Relaxed structures from a DFT study of C on Si's site near the interface of nitrided SiO2 on 4H-SiC(11-20)

They can include metastable forms and reference structures, such as a clean host or a free molecule. Learned potentials proposed many of the starting structures, and made any amorphous part.

A periodic cell (C69H4N12O60Si106, charge +1, net moment 1 μB), relaxed in r2SCAN:
251
Lattice="10.6618 0 0 0 10.0772 0 0.2082 1.0451 27.3764" pbc="T T T"
Si 2.631 0.171 0.598
C 2.72 2.132 0.565
Si 0.944 2.881 0.636
Si 8.015 0.404 0.723
Si 9.944 5.389 0.676
Si 6.193 7.819 0.709
C 6.299 9.693 0.707
Si 6.262 2.856 0.781
Si 4.581 5.29 0.775
Si 0.932 7.843 0.775
N 7.847 2.154 0.917
N 0.869 4.644 0.862
N 6.204 4.609 0.904
N 4.619 7.04 0.917
N 10.006 7.138 0.906
N 1.003 9.606 0.868
C 0.037 2.131 2.142
C 8.93 4.671 2.129
C 3.614 9.662 2.139
Si 0.071 0.241 2.18
Si 5.373 0.267 2.202
Si 3.576 2.746 2.2
Si 8.907 2.781 2.177
C 3.577 4.644 2.226
Si 1.813 5.277 2.205
Si 7.159 5.289 2.197
C 1.869 7.157 2.233
C 7.199 7.176 2.159
Si 3.641 7.756 2.213
Si 8.975 7.803 2.182
C 8.958 9.704 2.164
C 5.343 2.15 2.251
Si 2.718 0.222 3.72
Si 8.068 0.252 3.738
C 2.691 2.121 3.735
Si 0.913 2.754 3.726
Si 9.815 5.287 3.725
Si 6.296 7.803 3.736
C 6.282 9.694 3.738
C 8.061 2.154 3.758
Si 6.265 2.77 3.764
C 0.931 4.647 3.759
C 6.281 4.664 3.765
Si 4.488 5.278 3.763
C 4.513 7.178 3.777
C 9.826 7.187 3.757
Si 0.954 7.798 3.765
C 0.934 9.69 3.763
Si 0.061 0.243 5.309
Si 5.392 0.243 5.281
C 0.05 2.136 5.289
C 5.379 2.137 5.297
Si 3.594 2.754 5.279
Si 8.934 2.765 5.293
C 3.603 4.644 5.299
C 8.939 4.653 5.281
Si 1.822 5.278 5.292
Si 7.159 5.287 5.292
C 1.839 7.174 5.304
C 7.172 7.18 5.284
Si 3.62 7.802 5.301
Si 8.949 7.804 5.292
C 3.609 9.689 5.282
C 8.942 9.692 5.289
C 2.718 2.135 6.833
C 8.048 2.139 6.838
Si 0.938 2.76 6.827
Si 6.266 2.764 6.829
C 0.945 4.649 6.839
C 6.275 4.652 6.835
Si 4.492 5.281 6.833
Si 9.829 5.284 6.82
C 4.502 7.177 6.843
C 9.839 7.175 6.828
Si 0.954 7.801 6.844
Si 6.282 7.803 6.824
C 6.271 9.689 6.827
Si 2.726 10.32 6.838
Si 8.054 10.322 6.83
C 0.948 9.688 6.875
C 5.385 2.139 8.367
C 10.714 2.131 8.366
Si 3.604 2.762 8.375
Si 8.938 2.763 8.372
C 8.947 4.647 8.363
C 3.611 4.652 8.374
Si 1.825 5.275 8.383
Si 7.168 5.284 8.364
C 1.835 7.188 8.387
C 7.18 7.174 8.352
Si 3.62 7.802 8.387
Si 8.957 7.795 8.367
C 3.596 9.69 8.394
C 8.95 9.681 8.362
Si 5.397 10.323 8.377
Si 10.713 10.324 8.429
C 2.725 2.134 9.923
C 8.055 2.135 9.911
Si 0.93 2.698 9.924
Si 6.277 2.766 9.898
C 0.941 4.604 9.918
C 6.292 4.655 9.905
Si 4.512 5.284 9.905
Si 9.835 5.26 9.909
C 4.533 7.179 9.913
C 9.853 7.157 9.894
Si 0.948 7.823 9.936
Si 6.314 7.803 9.899
C 6.324 9.689 9.898
Si 8.119 10.327 9.92
Si 2.702 10.323 9.959
C 0.86 9.746 10.09
C 10.716 1.922 11.444
C 5.399 2.147 11.425
C 8.958 4.604 11.45
C 3.638 4.657 11.438
Si 1.843 5.251 11.433
Si 7.185 5.281 11.444
C 1.869 7.159 11.41
C 7.225 7.197 11.42
Si 9.024 7.825 11.437
C 9.153 9.754 11.442
Si 5.425 10.324 11.418
Si 8.947 2.693 11.469
Si 3.608 2.768 11.463
Si 3.651 7.795 11.458
C 3.637 9.691 11.454
C 10.718 10.308 11.467
Si 0.996 7.807 12.936
C 0.885 9.732 12.894
C 6.341 9.691 12.934
C 2.686 2.146 13.031
C 8.038 2.123 13.049
Si 0.9 2.667 12.995
Si 6.268 2.77 12.985
C 0.939 4.59 12.961
C 6.289 4.662 13.014
Si 4.501 5.291 13.002
Si 9.862 5.266 12.962
C 4.575 7.174 13.017
C 9.909 7.157 12.958
Si 6.347 7.797 12.982
Si 2.687 10.345 12.961
Si 8.13 10.305 13.005
N 2.011 7.12 14.209
N 10.59 1.999 14.325
N 5.236 2.138 14.251
N 3.502 4.63 14.305
N 7.345 7.132 14.278
N 9.031 9.567 14.345
Si 1.889 5.37 14.397
Si 8.956 7.806 14.447
C 3.627 9.69 14.443
Si 5.352 10.451 14.352
Si 9.011 2.765 14.548
Si 3.654 2.874 14.473
C 9.016 4.664 14.549
Si 7.258 5.373 14.473
Si 3.589 7.826 14.474
Si 10.615 10.327 14.52
H 3.151 10.05 15.366
O 6.325 10.071 15.568
O 0.935 5.159 15.718
H 8.428 2.257 15.808
O 6.465 4.913 15.799
O 9.663 7.105 15.752
Si 9.996 5.494 15.926
O 4.171 7.332 15.903
O 3.151 2.519 15.992
O 0.498 9.869 16.014
O 4.161 4.675 17.117
Si 5.744 5.04 17.226
Si 6.389 10.003 17.157
Si 3.342 3.315 17.418
O 9.549 5.036 17.407
Si 4.639 7.588 17.431
O 5.132 9.113 17.631
O 7.772 9.325 17.567
O 6.414 1.413 17.732
O 5.852 6.562 17.741
Si 0.559 9.949 17.665
O 0.426 1.425 18.062
O 1.906 3.569 18.082
O 6.416 3.992 18.244
O 1.972 9.4 18.228
O 4.231 2.494 18.503
O 3.437 7.309 18.469
O 10.089 9.134 18.507
Si 5.841 2.552 18.701
Si 0.949 2.629 18.993
Si 9.876 4.987 18.993
Si 8.542 9.259 18.982
O 0.439 6.004 19.319
Si 2.746 8.489 19.332
O 10.315 3.492 19.422
O 7.912 7.989 19.756
O 8.619 5.456 19.908
O 8.282 10.558 19.929
O 3.935 9.303 20.059
O 6.327 2.301 20.201
O 1.805 2.111 20.26
O 1.776 7.897 20.484
Si 0.663 6.765 20.738
Si 8.435 6.841 20.756
Si 7.222 1.177 20.95
O 9.9 7.377 21.224
O 6.153 10.125 21.439
Si 4.564 9.768 21.468
Si 2.35 1.811 21.738
O 3.755 1.034 21.833
O 1.048 5.699 21.902
O 7.459 6.619 22.017
O 8.064 1.943 22.109
O 1.183 0.944 22.47
O 4.304 8.581 22.537
O 2.635 3.151 22.612
O 9.69 4.102 22.636
O 7.009 4.208 22.925
Si 8.331 3.263 23.022
Si 0.186 5.141 23.16
Si 6.841 5.785 23.278
O 5.306 6.298 23.551
Si 4.943 7.875 23.837
O 10.184 6.352 23.974
O 6.395 8.527 24.058
Si 1.026 10.826 24.066
Si 2.316 3.376 24.182
O 1.204 4.528 24.248
O 10.138 10.707 24.442
O 1.907 9.569 24.533
O 8.586 2.778 24.558
O 7.69 5.974 24.658
O 1.657 2.042 24.817
O 7.562 10.517 25.03
O 3.601 3.735 25.084
Si 9.096 6.649 25.106
O 4.016 8.214 25.14
O 8.888 8.249 25.055
Si 8.898 1.329 25.189
Si 7.434 8.926 25.198
Si 2.856 9.162 25.771
Si 4.04 3.992 26.61
O 9.53 6.118 26.581
O 6.906 8.393 26.628
O 3.393 10.484 26.625
O 9.173 1.326 26.782
O 5.592 3.474 26.834
H 0.402 3.615 26.784
O 4.105 5.62 26.849
O 1.897 8.363 26.811
H 5.97 11.084 27.191

A periodic cell (C69H4N12O60Si106, charge -1, net moment 1 μB), relaxed in r2SCAN:
251
Lattice="10.6618 0 0 0 10.0772 0 0.2082 1.0451 27.3764" pbc="T T T"
Si 2.63 0.165 0.619
C 2.718 2.124 0.576
Si 8.011 0.396 0.742
Si 0.943 2.875 0.658
Si 9.944 5.38 0.693
Si 6.19 7.812 0.725
C 6.297 9.685 0.712
Si 6.26 2.847 0.801
Si 4.58 5.28 0.791
Si 0.931 7.833 0.786
N 7.848 2.147 0.922
N 0.869 4.639 0.861
N 6.205 4.6 0.905
N 4.615 7.033 0.911
N 10.003 7.13 0.901
N 0.999 9.597 0.865
C 0.036 2.122 2.149
C 8.927 4.664 2.13
C 3.613 9.655 2.139
Si 0.07 0.234 2.195
Si 5.37 0.259 2.217
Si 3.576 2.741 2.222
Si 8.908 2.774 2.196
C 3.576 4.636 2.23
Si 1.813 5.267 2.22
Si 7.158 5.28 2.21
C 1.869 7.147 2.229
C 7.2 7.166 2.156
Si 3.639 7.75 2.224
Si 8.974 7.794 2.19
C 8.958 9.694 2.163
C 5.341 2.142 2.26
Si 2.713 0.21 3.73
Si 8.068 0.244 3.749
C 2.688 2.114 3.745
Si 0.911 2.75 3.742
Si 9.817 5.277 3.738
Si 6.295 7.795 3.742
C 6.281 9.687 3.742
C 8.058 2.146 3.764
Si 6.268 2.764 3.781
C 0.93 4.641 3.761
C 6.281 4.657 3.768
Si 4.489 5.273 3.774
C 4.515 7.171 3.773
C 9.828 7.179 3.753
Si 0.958 7.793 3.77
C 0.933 9.684 3.763
Si 0.055 0.238 5.312
Si 5.388 0.239 5.291
C 0.046 2.131 5.296
C 5.377 2.132 5.303
Si 3.598 2.75 5.295
Si 8.935 2.76 5.304
C 3.603 4.639 5.3
C 8.936 4.647 5.283
Si 1.827 5.274 5.296
Si 7.163 5.28 5.3
C 1.841 7.169 5.299
C 7.174 7.174 5.278
Si 3.616 7.797 5.297
Si 8.948 7.799 5.294
C 3.609 9.684 5.28
C 8.942 9.686 5.287
C 2.714 2.131 6.838
C 8.044 2.133 6.843
Si 0.941 2.756 6.834
Si 6.266 2.76 6.837
C 0.947 4.646 6.836
C 6.274 4.647 6.835
Si 4.497 5.274 6.835
Si 9.834 5.28 6.821
C 4.504 7.172 6.833
C 9.843 7.17 6.82
Si 0.953 7.797 6.836
Si 6.283 7.799 6.82
C 6.27 9.685 6.827
Si 2.723 10.316 6.839
Si 8.05 10.313 6.829
C 0.949 9.684 6.872
C 7.182 7.17 8.344
Si 8.955 7.793 8.35
C 5.381 2.135 8.372
C 10.71 2.129 8.365
Si 3.606 2.76 8.375
Si 8.941 2.759 8.375
C 3.61 4.649 8.373
C 8.947 4.644 8.36
Si 1.831 5.273 8.378
Si 7.176 5.282 8.357
C 1.838 7.187 8.376
Si 3.619 7.8 8.374
C 3.594 9.687 8.389
C 8.95 9.678 8.356
Si 5.391 10.318 8.369
Si 10.709 10.322 8.422
C 2.719 2.131 9.924
C 8.048 2.131 9.91
Si 0.928 2.698 9.916
Si 6.277 2.762 9.895
C 0.941 4.604 9.912
C 6.293 4.652 9.901
Si 4.517 5.282 9.895
Si 9.84 5.255 9.898
C 4.535 7.175 9.901
C 9.855 7.155 9.882
Si 0.948 7.822 9.918
Si 6.313 7.801 9.881
C 6.324 9.685 9.894
Si 2.696 10.318 9.947
Si 8.116 10.323 9.906
C 0.857 9.747 10.085
C 10.71 1.919 11.435
C 5.395 2.144 11.426
C 8.956 4.601 11.443
C 3.639 4.654 11.432
Si 1.847 5.251 11.415
Si 7.188 5.279 11.43
C 1.869 7.158 11.4
C 7.227 7.196 11.409
Si 3.649 7.795 11.433
Si 9.025 7.825 11.413
C 3.64 9.689 11.446
C 9.151 9.754 11.432
Si 5.426 10.32 11.402
C 10.711 10.306 11.438
Si 8.945 2.691 11.456
Si 3.608 2.765 11.452
Si 9.864 5.265 12.941
C 9.91 7.155 12.946
Si 0.998 7.803 12.917
C 0.894 9.724 12.9
C 6.345 9.689 12.927
Si 2.688 10.338 12.944
C 2.681 2.138 13.028
C 8.034 2.12 13.046
Si 0.896 2.661 12.979
Si 6.266 2.767 12.974
C 0.939 4.585 12.952
C 6.287 4.659 13.009
Si 4.502 5.287 12.984
C 4.578 7.17 13.005
Si 6.35 7.796 12.96
Si 8.136 10.301 12.983
N 2.011 7.114 14.203
N 10.588 1.995 14.321
N 5.235 2.136 14.254
N 3.504 4.627 14.302
N 7.344 7.133 14.27
N 9.03 9.567 14.344
Si 5.352 10.447 14.329
Si 1.888 5.364 14.377
Si 7.262 5.375 14.449
Si 3.59 7.821 14.448
Si 8.959 7.807 14.419
C 3.633 9.684 14.432
Si 9.008 2.759 14.531
Si 3.651 2.87 14.451
C 9.017 4.662 14.538
Si 10.614 10.321 14.495
H 3.152 10.044 15.352
O 6.314 10.077 15.567
O 0.938 5.158 15.712
O 9.659 7.106 15.741
H 8.435 2.27 15.806
O 6.479 4.922 15.796
Si 9.997 5.496 15.897
O 4.165 7.338 15.898
O 3.151 2.523 15.988
O 0.493 9.879 16.016
O 4.164 4.684 17.12
Si 6.384 10.008 17.145
Si 5.749 5.049 17.208
Si 3.344 3.322 17.398
O 9.559 5.05 17.397
Si 4.637 7.592 17.416
O 5.134 9.115 17.641
O 7.767 9.332 17.569
O 6.415 1.411 17.744
O 5.848 6.567 17.743
Si 0.556 9.958 17.651
O 0.434 1.431 18.077
O 1.916 3.58 18.086
O 6.415 4 18.239
O 1.965 9.406 18.231
O 4.229 2.503 18.497
O 3.442 7.317 18.471
O 10.088 9.151 18.512
Si 5.838 2.562 18.691
Si 0.958 2.642 18.993
Si 9.885 5.001 18.974
Si 8.54 9.273 18.976
O 0.449 6.015 19.318
Si 2.747 8.498 19.326
O 10.323 3.508 19.42
O 7.916 8.005 19.762
O 8.631 5.471 19.9
O 8.279 10.57 19.928
O 3.927 9.321 20.06
O 6.322 2.318 20.198
O 1.806 2.134 20.271
O 1.785 7.902 20.487
Si 0.668 6.772 20.737
Si 8.442 6.851 20.751
Si 7.218 1.194 20.943
O 9.907 7.389 21.221
O 6.148 10.142 21.436
Si 4.561 9.78 21.468
O 3.752 1.044 21.84
Si 2.347 1.825 21.75
O 1.046 5.708 21.904
O 7.465 6.625 22.011
O 8.062 1.959 22.1
O 1.18 0.955 22.475
O 4.309 8.586 22.529
O 2.637 3.159 22.628
O 9.694 4.108 22.64
O 7.012 4.22 22.918
Si 8.332 3.271 23.025
Si 0.186 5.152 23.167
Si 6.845 5.797 23.277
O 5.308 6.307 23.538
Si 4.94 7.883 23.839
O 10.177 6.363 23.971
O 6.394 8.529 24.055
Si 1.02 10.834 24.075
Si 2.317 3.386 24.202
O 1.21 4.545 24.25
O 10.129 10.718 24.434
O 1.907 9.58 24.53
O 8.58 2.781 24.555
O 7.694 5.981 24.653
O 1.64 2.055 24.819
O 8.882 8.256 25.049
O 7.556 10.521 25.007
O 3.602 3.734 25.098
Si 9.098 6.657 25.121
O 4.003 8.22 25.127
Si 8.889 1.331 25.197
Si 7.426 8.933 25.206
Si 2.847 9.167 25.783
Si 4.039 3.985 26.638
O 9.534 6.118 26.58
O 6.895 8.4 26.625
O 3.386 10.487 26.621
O 9.159 1.319 26.78
O 5.593 3.467 26.841
H 0.41 3.607 26.797
O 4.109 5.616 26.85
O 1.883 8.361 26.8
H 5.964 11.081 27.201

A periodic cell (C69H4N12O60Si106, charge -2), relaxed in r2SCAN:
251
Lattice="10.6618 0 0 0 10.0772 0 0.2082 1.0451 27.3764" pbc="T T T"
Si 2.626 0.179 0.609
C 2.714 2.141 0.564
Si 0.938 2.892 0.641
Si 8.004 0.409 0.734
Si 9.945 5.396 0.692
Si 6.188 7.826 0.721
C 6.29 9.7 0.7
Si 6.257 2.863 0.788
N 0.871 4.655 0.85
Si 4.579 5.297 0.788
Si 0.927 7.852 0.777
N 0.994 9.616 0.841
N 7.844 2.161 0.897
N 6.204 4.617 0.894
N 4.612 7.05 0.903
N 9.999 7.147 0.892
C 0.029 2.138 2.123
C 8.924 4.677 2.119
C 3.606 9.669 2.128
Si 0.065 0.248 2.175
Si 5.363 0.273 2.207
C 5.336 2.156 2.241
Si 3.572 2.755 2.213
Si 8.9 2.786 2.177
C 3.574 4.653 2.221
Si 1.81 5.284 2.211
Si 7.154 5.294 2.204
C 1.865 7.165 2.218
C 7.195 7.181 2.151
Si 3.635 7.764 2.218
Si 8.971 7.809 2.186
C 8.95 9.71 2.151
Si 2.702 0.228 3.725
Si 8.056 0.258 3.737
C 2.68 2.128 3.724
C 8.051 2.161 3.739
Si 0.905 2.763 3.725
C 0.925 4.657 3.744
Si 9.812 5.294 3.733
C 9.819 7.195 3.744
Si 6.286 7.811 3.743
C 0.921 9.699 3.732
C 6.271 9.702 3.724
Si 6.259 2.776 3.768
C 6.275 4.671 3.756
Si 4.484 5.286 3.773
C 4.505 7.186 3.767
Si 0.947 7.808 3.765
Si 0.047 0.248 5.298
Si 5.371 0.247 5.282
C 5.367 2.144 5.281
C 10.698 2.146 5.26
Si 3.586 2.759 5.286
Si 8.926 2.769 5.29
C 3.594 4.651 5.288
C 8.928 4.66 5.266
Si 1.817 5.291 5.293
Si 7.154 5.293 5.297
C 1.829 7.186 5.289
C 7.164 7.187 5.273
Si 3.605 7.811 5.304
Si 8.94 7.813 5.293
C 3.594 9.698 5.268
C 8.927 9.7 5.261
C 2.703 2.142 6.816
C 8.032 2.142 6.812
Si 0.929 2.77 6.811
Si 6.257 2.765 6.828
C 0.938 4.662 6.815
C 6.263 4.656 6.821
Si 4.485 5.287 6.837
Si 9.826 5.293 6.817
C 4.489 7.184 6.831
C 9.831 7.18 6.808
Si 0.937 7.831 6.84
Si 6.267 7.81 6.824
C 0.915 9.708 6.829
C 6.247 9.696 6.806
Si 2.683 10.322 6.839
Si 8.032 10.319 6.813
C 5.362 2.143 8.345
C 10.702 2.158 8.318
C 8.934 4.657 8.343
C 7.166 7.174 8.337
Si 8.941 7.804 8.349
C 8.911 9.669 8.305
Si 3.588 2.758 8.374
Si 8.93 2.768 8.36
C 3.596 4.654 8.36
Si 1.821 5.299 8.37
Si 7.16 5.288 8.362
C 1.824 7.203 8.37
Si 3.6 7.813 8.386
C 3.566 9.697 8.381
Si 5.36 10.321 8.368
Si 10.648 10.357 8.462
C 2.704 2.13 9.912
C 8.019 2.143 9.872
Si 0.915 2.742 9.875
Si 6.26 2.76 9.884
C 0.94 4.635 9.886
C 6.275 4.652 9.891
Si 4.501 5.28 9.901
Si 9.834 5.277 9.892
C 4.52 7.173 9.901
C 9.851 7.166 9.869
Si 0.945 7.843 9.94
Si 6.3 7.815 9.884
C 6.287 9.694 9.861
Si 8.126 10.335 9.874
C 0.85 9.74 9.985
Si 2.661 10.307 9.974
C 10.35 0.457 10.753
C 10.647 1.924 11.296
C 5.393 2.129 11.412
Si 8.928 2.717 11.413
C 3.629 4.63 11.429
C 8.944 4.616 11.424
Si 1.838 5.246 11.427
Si 7.183 5.286 11.423
C 1.858 7.155 11.43
C 7.231 7.194 11.396
Si 9.043 7.84 11.416
C 9.095 9.744 11.35
Si 5.42 10.3 11.405
Si 3.597 2.729 11.459
Si 3.636 7.784 11.453
C 3.629 9.671 11.477
Si 0.879 2.524 12.932
C 0.937 4.504 12.928
Si 9.88 5.241 12.932
C 9.936 7.127 12.943
C 6.388 9.671 12.914
Si 8.2 10.271 12.949
C 2.694 2.065 13.028
C 8.056 2.101 13.01
Si 6.287 2.738 12.96
C 6.297 4.634 12.999
Si 4.508 5.252 12.984
C 4.6 7.135 13
Si 1.04 7.796 13.026
Si 6.367 7.78 12.954
Si 2.727 10.248 13.068
C 1.11 9.551 13.357
N 5.273 2.099 14.245
N 2.085 6.971 14.225
N 10.597 1.938 14.318
N 3.535 4.544 14.296
N 7.359 7.106 14.262
N 9.049 9.534 14.336
Si 3.674 2.797 14.434
Si 1.909 5.259 14.366
Si 7.274 5.351 14.441
Si 8.982 7.785 14.404
Si 5.454 10.411 14.352
Si 9.034 2.714 14.505
C 9.02 4.625 14.526
Si 3.63 7.754 14.468
C 3.796 9.621 14.505
Si 10.668 10.245 14.567
H 3.279 9.982 15.405
O 6.47 10.138 15.584
O 0.939 5.061 15.7
O 9.68 7.064 15.73
H 8.432 2.237 15.772
O 6.491 4.919 15.803
Si 10.011 5.453 15.873
O 4.224 7.237 15.91
O 3.182 2.458 15.984
O 0.336 9.919 16.198
O 4.171 4.636 17.127
Si 5.753 5.015 17.209
Si 6.452 9.984 17.15
Si 3.353 3.268 17.38
O 9.579 5.034 17.397
Si 4.666 7.56 17.414
O 5.19 9.079 17.596
O 7.821 9.304 17.626
O 6.444 1.353 17.834
O 5.843 6.514 17.805
Si 0.502 9.97 17.785
O 1.917 3.527 18.059
O 6.422 3.958 18.236
O 0.338 1.426 18.261
O 1.953 9.463 18.321
O 4.23 2.462 18.501
O 3.444 7.349 18.462
Si 5.836 2.533 18.711
O 10.101 9.114 18.697
Si 0.961 2.67 19.038
Si 9.902 5.043 18.967
Si 8.535 9.273 19.059
O 0.451 6.082 19.303
Si 2.767 8.516 19.342
O 10.373 3.587 19.491
O 8.641 5.508 19.894
O 7.865 8.037 19.862
O 8.264 10.59 19.979
O 3.972 9.319 20.068
O 6.291 2.331 20.242
O 1.858 2.2 20.301
O 1.826 7.905 20.525
Si 0.676 6.801 20.735
Si 8.446 6.859 20.782
Si 7.199 1.212 20.977
O 9.914 7.401 21.247
Si 4.568 9.776 21.488
O 6.148 10.156 21.498
Si 2.366 1.845 21.767
O 3.743 1.024 21.88
O 1.04 5.71 21.892
O 8.053 1.97 22.136
O 7.485 6.601 22.051
O 1.173 0.998 22.482
O 4.308 8.571 22.538
O 9.674 4.129 22.648
O 2.674 3.171 22.651
Si 8.326 3.281 23.048
O 6.993 4.211 22.967
Si 0.179 5.166 23.155
Si 6.844 5.792 23.309
O 5.308 6.305 23.568
Si 4.941 7.882 23.85
O 10.179 6.377 23.97
O 6.395 8.532 24.06
Si 1.026 10.854 24.076
Si 2.315 3.403 24.209
O 1.198 4.552 24.241
O 10.138 10.719 24.444
O 1.922 9.601 24.518
O 8.6 2.794 24.576
O 7.695 5.984 24.682
O 1.641 2.072 24.833
O 8.885 8.266 25.047
O 7.562 10.53 24.998
O 3.598 3.763 25.099
Si 9.103 6.667 25.121
O 4.006 8.229 25.137
Si 8.897 1.336 25.199
Si 7.43 8.943 25.203
Si 2.85 9.183 25.778
Si 4.035 4.006 26.636
O 9.545 6.131 26.578
O 6.901 8.414 26.624
O 3.391 10.503 26.613
O 9.161 1.316 26.782
O 5.59 3.488 26.827
H 0.414 3.634 26.773
O 4.106 5.635 26.847
O 1.876 8.38 26.788
H 5.958 11.09 27.187
